Simulation summary

SrCd<sub>4</sub>O<sub>5</sub> (space group I4/m) was studied in PBEsol (remark: doubtful), where its average electronic part of the relative permittivity equals 6.212 and its directionally averaged long-wavelength refractive index equals 2.492.
Within PBEsol+DMFT, GaRh<sub>2</sub>Mn (space group Fm-3m) (under uniaxial strain of +0.75% in the [001] direction) is found to have a calculated E<sub>gap</sub> of 0.00 eV.
Within PBEsol, Mg3Cd2HgTe6 (space group P3m1) is found to have a bulk modulus B of 39 GPa.
PbO<sub>2</sub> (space group Pnnm) was studied in PBEsol, where its formation energy equals -0.88 eV per atom. In the lab, PbO2 (β, tetragonal, P42/mnm) shows a formation enthalpy of -0.9556 eV/atom (298 K).
Within TASK, OsSi4P4 (space group P1) (-1.5% uniaxial strain along [010]) is found to have a calculated E<sub>gap</sub> of 1.81 eV.
PbSn<sub>2</sub>Si (space group P-6m2) (at the lattice parameters of Sn<sub>2</sub>GeSi) was studied in r2SCAN+SOC, where its calculated E<sub>gap</sub> equals 0.00 eV.
Within r2SCAN, Mg<sub>4</sub>SrGe<sub>3</sub> (space group P4/mmm) is found to have a bulk modulus B of 54 GPa.
hexagonal Pd2Ge (space group P-62m) was studied in rSCAN, where its cell volume per atom equals 15.0 A^3/atom.
PbNb2GaSb2 (space group P-4m2) was studied in PBEsol, where its formation energy equals -0.15 eV per atom.
Within PBEsol, Ta<sub>3</sub>Sn<sub>2</sub>SbO<sub>12</sub> (space group P1) is found to have a hole eff. mass (directional harmonic avg.) of 1.268 m0, a shear modulus (VRH average) of 66.77 GPa, a Hill Young's modulus E<sub>H</sub> of 167.2 GPa, an ω<sub>max</sub>(Γ) of the simulation cell of 900.2 cm^-1, a formation energy referenced to the C2/c phases of SnSb<sub>2</sub>O<sub>6</sub> and SnTa<sub>2</sub>O<sub>6</sub> of -10.13 meV per atom and a ν<sub>H</sub> of 0.252.
Within r2SCAN, SnIn<sub>2</sub>S (space group I-42d) is found to have a formation energy of -0.31 eV per atom.
Sn3BiSbSe6 (space group P312) was studied in PET-OMAD-S (machine-learned potential) (remark: doubtful: the cell and its end members may not have kept one structure), where its formation energy referenced to the P-31m phases of Sn<sub>3</sub>Sb<sub>2</sub>Se<sub>6</sub> and Sn<sub>3</sub>Bi<sub>2</sub>Se<sub>6</sub> equals 0.532 meV per atom.